According to r²SCAN, tetragonal Co4ZnGe6 (I-42m, no. 121) has a 4p orbital population per Ge atom (occupied states) of 2.8 and a centre of gravity of the occupied Ge 4p states with respect to the Fermi energy of -4.22 eV.
At the r²SCAN level, orthorhombic ordered Hf0.5Ti0.5Ge2 (Amm2, no. 38) shows a shear modulus of 77.0 GPa, a modulus of elasticity of 190 GPa, a Poisson's ratio ν of 0.23, a density ρ of 8.44 g/cm3, a bulk modulus (K) of 116 GPa and a universal anisotropy index (5G_V/GR + KV/KR − 6) of 0.18.
At the r²SCAN level, orthorhombic SrCoGe2 (Cmcm, no. 63) shows an EFG Vzz (Sr) of -5.03 ×10²¹ V/m², an asymmetry parameter of the electric field gradient at Sr of 0.82, an absolute value of eQV_zz/h at the strontium nucleus of 37.1 MHz, a frequency of the uppermost Sr NQR line of 5.83 MHz, an EFG Vzz (Co) of -2.43 ×10²¹ V/m² and an asymmetry parameter of the electric field gradient at Co of 0.33.
According to r2SCAN+rVV10, AgMg2InTe4 (I-42m) has an energy above hull (E_hull) of 9 meV atom⁻¹, an E_coh of 3.10 eV per atom, a density ρ of 4.86 g/cm3 and a formation enthalpy with spin-orbit coupling of -0.660 eV per atom.